formula  space group  theory  theoretical electronic band gap [eV]
HfGeO4  I41/a  DFT-HSE06  6.21